First-principles data

Zn2Cd3S2Se3 (11-20) [No. 160], film thickness 8.2 Å / HSE06 / calculated smallest direct gap: 2.583 eV
Co8Mo [No. 139] / EAM (force field) (remark: doubtful: it relaxed to a cell whose proportions differ from the given one's by over 8%) / volume: 12 Å³ per atom